{"compound": "HfO2(-111) (monoclinic, hydroxylated, 2.3 terminal OH nm⁻² + 2.3 bridging OH nm⁻²)", "system": "surface Hf atom (bonded to 6 O and H; 1.6 Å below the adsorbate-free surface's top heavy atom) beside the adsorbed product of the step O-SiH2(NHtBu)* + H2O → O-SiH2(OH)* + tBuNH2 (earlier: SiH2(NHtBu)2 binds at O-H and loses NHtBu as tBuNH2), coverage 0.76 per nm²", "method": "HSE06 ΔSCF on r2SCAN+rVV10 geometries", "remark": "its lab check passed, but had no case like this; the product may have lower forms; less sure for a transition metal in a compound", "Hf 4f7/2 binding energy shift relative to the substrate peak [eV]": 0.03}